According to DFT-r2SCAN, a free-standing [111] nanowire (d = 1.73 nm) of Nb (columbium) [Im-3m, #229] (alternative magnetic configuration, 37 atoms per period, site moments of up to 0.24 μ_B totaling 0.18 μ_B) (remark: magnetic here, unlike the bulk, perhaps spuriously; functionals differ widely on its moments; its moments gain little, and may vanish with more k-points) has an energy per 37-atom cell above the magnetic state with local moments of up to 0.16 μB totaling 0.03 μB of 0.00 eV.